Computed values

interstitial H near the interface of orthorhombic HfO2(100) on amorphous SiO2, 1.0 Å into the amorphous SiO2 from interface 2, bonded to 1 O at charge +1, bonded to 1 Hf + 1 Si at charge -1
functional: HSE06 hybrid DFT
remark: one site in one model; this method missed its lab check
transition level above valence band of orthorhombic HfO2 (+1/-1): 4.54 eV
transition level below conduction band of orthorhombic HfO2 (+1/-1): 1.49 eV
transition level above valence band of amorphous SiO2 (+1/-1): 4.98 eV
transition level below conduction band of amorphous SiO2 (+1/-1): 2.49 eV